Ni at the (112̄4)[11̄00] symmetric tilt grain boundary of hcp Ru, lowest-energy site, one solute atom per 0.65 nm²; r2SCAN; shortest Ni-Ru distance from the solute 2.31 Å; Bader charge of the Ni solute -0.02 e; Hirshfeld magnetic moment of the Ni solute 0.00 μB; Voronoi volume of the Ni solute 13.6 Å³